Computed values

gas-phase dissociative electron attachment e⁻ + MoMe6 → MoMe5 + CH3⁻ by r2SCAN-D4//ωB97X-D3(BJ) (remark: not checked against measurements) → Eth (thermochemical, 0 K) 0.94 eV
aqueous cleavage of the Si-O bond of Si(OSi(OH)3)F2-OSi(OH)3 (a cluster model of SiO2) by F⁻, 3 further explicit waters, etchant at 1 mol/L, associative path by ωB97M-V/SMD//B3LYP-D4 (remark: this method missed its lab check; the change with temperature is unreliable) → ΔG‡ at 80 °C (maximum rise in G from the reactants or any prior minimum) 49.4 kJ mol⁻¹, common logarithm of the transition-state theory (TST) rate per bond per second in 1 molar etchant at 80 °C 5.6
B-O5Ta2, Mo-for-Ta substitution, with the pure elements as reservoirs by HSE06 (remark: a hybrid suits this metal reservoir poorly; not checked against measurements) → ΔHf (EF = E_VBM + Eg/2) 3.49 eV, favoured charge state with the Fermi energy at the middle of the band gap 1 e, defect formation energy of the +1 charge state for EF at the valence band edge 1.11 eV, defect formation energy of the 0 charge state for EF at the valence band edge 3.98 eV, defect formation energy of the -1 charge state for EF at the valence band edge 7.41 eV, defect formation energy of the -2 charge state for EF at the valence band edge 11.05 eV
O + Os system (two neutral atoms in free space), lowest electronic state found, relative to the separate atoms by scalar-relativistic CCSD(T) (remark: not checked against measurements; lacks spin-orbit coupling, which matters here) → interaction energy at a separation of 0.8 Å 145.1 eV, interaction energy at a separation of 0.9 Å 79.85 eV, interaction energy at a separation of 1 Å 42.83 eV, interaction energy at a separation of 1.1 Å 21.16 eV, interaction energy at a separation of 1.2 Å 8.371 eV, interaction energy at a separation of 1.3 Å 1.030 eV
Cu2Mo3Se4 (No. 2), r2SCAN structure, axes a < b < c by r2SCAN + SOC + Boltzmann transport with a constant relaxation time (remark: the same calculation in r2SCAN missed its lab check on Hall coefficients for a constant mean free path; the mean Hall coefficient's sign depends on the scattering that is assumed; so anisotropic that a polycrystal's value can lie far from the mean) → ordinary ⟨RH⟩ (295 K, B → 0, orientation average) -18.1 ×10⁻¹⁰ m³/C
bare Ru(0001), bis(ethylcyclopentadienyl)ruthenium adsorbed on a full inhibitor layer of butanethiol (bound by BuSH → C4H9S* + ½ H2; 5.7 per nm²), less one molecule per cell,, 1.57 nm² cell by transition-state theory on optB88-vdW//r2SCAN+rVV10 (remark: not checked against measurements; with estimated vibrations) → activation energy of non-dissociative desorption at 250 °C (Arrhenius) 0.81 eV, log10(k_des/s⁻¹) for molecular desorption at 150 °C 8.6, log10(k_des/s⁻¹) for molecular desorption at 250 °C 10.4, log10(k_des/s⁻¹) for molecular desorption at 350 °C 11.7
gaseous MoF3 by PBE0-D3(BJ) → R(Mo-F), central atom-ligand 1.852 Å, intrinsic atomic orbital charge on the central Mo 1.51 e, QTAIM charge on the central Mo 1.95 e
interstitial H in amorphous In-Ga-Zn oxide (In:Ga:Zn = 2:2:1), mean over sites by HSE06 (remark: a learned potential made the glass; not checked against measurements) → Ea,min (single proton hop to another O, q = +1) 0.68 eV
an isolated pair of neutral Si and P atoms, lowest electronic state found, head-on collision, by centre-of-mass energy by scalar-relativistic MP2 (remark: not checked against measurements) → closest-approach distance at 1 eV 1.556 Å, closest-approach distance at 3 eV 1.497 Å, closest-approach distance at 10 eV 1.361 Å, closest-approach distance at 30 eV 1.155 Å, closest-approach distance at 100 eV 0.855 Å, closest-approach distance at 300 eV 0.615 Å
interfacial Re in the Mo(110)/N-TaN(0001) coincidence interface (N-terminated TaN, WC structure type), substituting on the most compressed Mo site, one solute atom per 1.05 nm², matched at 15:14 surface cells, rotated by 0.4°, TaN strained by 1.4% and -0.7% by r2SCAN (remark: not checked against measurements; an idealized interface, with no sites tried inside the TaN) → segregation energy relative to a substitutional site in bulk Mo (negative = favorable segregation) 0.59 eV
gaseous Rh(MeCp)(C4H6), name: (butadiene)(methylcyclopentadienyl)rhodium by ωB97M-V//ωB97X-D3(BJ) (remark: not checked against measurements) → vertical ionization potential 7.19 eV, IE_ad 6.66 eV
amorphous In-Ga-Zn-O (In:Ga:Zn = 3:1:2), In atom (neighbours O at 2.11, 2.11, 2.14, 2.17 and 2.19 Å; H at 2.40 Å; nearest metal In at 3.16 Å; 2.4 Å from the defect) at interstitial H (charge 0; as H on metal; nearest metals In at 2.4 Å, Zn at 2.7 Å, Zn at 2.8 Å, Zn at 3.0 Å and In at 3.1 Å) by r2SCAN (remark: a learned potential made the glass; the structure isn't a minimum in HSE06; this form is never the stable one in HSE06) → s contribution to the local spin moment in the PAW sphere -0.008 electrons, p-orbital spin population in the atom's PAW sphere -0.005 electrons, nd↑ − nd↓ in the atom's PAW sphere 0.005 electrons
interstitial Cu in amorphous TeO2, charge -1, Fermi level at mid-gap, mean over cells' lowest sites by PBEsol on r2SCAN geometries (remark: not checked against measurements; a learned potential made the glass) → heat of solution relative to bulk Cu 0.96 eV, incorporation energy relative to an isolated Cu atom -3.11 eV
O vacancy in amorphous In–Zn–O with a cation ratio In:Zn of 5:1, 174-atom sample no. 4 by HISS + transition-state theory with r2SCAN prefactors (remark: a learned potential made the glass; not checked against measurements; corrected for the glass's own relaxation) → log10 of the defect diffusion coefficient in cm²/s for charge state +2 at 100 °C -23.1, log10 of the defect diffusion coefficient in cm²/s for charge state +2 at 200 °C -18.3, log10 of the defect diffusion coefficient in cm²/s for charge state +2 at 300 °C -15.1, log10 of the defect diffusion coefficient in cm²/s for charge state +2 at 400 °C -12.9
alpha-Al2O3, complex formed by a Cl-for-O substitution and an interstitial H atom, charge +2 by r2SCAN → Bader charge of one Al atom 1.6 Å from the defect center 2.49 e, Bader charge of one O atom 1.8 Å from the defect center -1.67 e, Bader charge of one O atom 2.0 Å from the defect center (lower value of the 2 types at that distance) -1.66 e, Bader charge on a single O atom at 2.0 Å from the defect centre, the higher of 2 distinct values there -1.54 e, Bader charge of one O atom 2.1 Å from the defect center -1.66 e, Bader charge of one O atom 2.3 Å from the defect center -1.63 e
gas-phase bond cleavage in WO2(NH2)2⁻ yielding WO(NH2)2 + O⁻ by ωB97M-V//ωB97X-D3(BJ) (remark: not checked against measurements) → dissociation energy at 0 K 6.29 eV